Formula  Case  Functional  Remark  Stable defect charge at E_F − E_V = 0, with E_V that of a-La₂O₃ [e]  Stable charge q with the Fermi energy at the amorphous La₂O₃ conduction-band edge [e]
an O vacancy near the interface of amorphous La2O3 on amorphous HfO2  3.2 Å into the amorphous HfO2 from interface 1, at a site bonded to 4 Hf  TASK  one site in one model; shallow levels aren't counted; the defect moves or rebonds away from this site; a lower structure may be missing  2  0.00
oxygen vacancy near the a-La₂O₃/a-SiO₂ interface  within non-crystalline La₂O₃, 2.4 Å from interface no. 1  HISS  one site in one model; shallow levels aren't counted; a charge that is stable in HSE06 wasn't tried in r2SCAN; a lower structure may be missing; a broken-symmetry spin state  2  -2